First-principles data

According to r2SCAN+rVV10, α-SeO2 has an ε_static (polaron model input) of 9.9 and an average energy of the polar LO modes of 66 meV.